When Ta-site Ti in TaScC2 (#166) (1 in every 7 substituted) is calculated with DFT-PBE, the density of states within about 0.4 eV of the Fermi energy is 0.180 states/eV per atom.

When Sn4LiNaAs4 (#2) is calculated with DFT (r2SCAN), the density of states within about 0.4 eV of the Fermi energy is 0.234 states/eV per atom.

When Ni-site Al in rammelsbergite (NiAs2) (#58) (25% Al doping) is calculated with DFT-PBEsol, the density of states within about 0.4 eV of the Fermi energy is 0.356 states/eV per atom.

When N-site P in ZrN (#194) (12.5% P doping) is calculated with DFT-PBE, the density of states within about 0.4 eV of the Fermi energy is 0.288 states/eV per atom.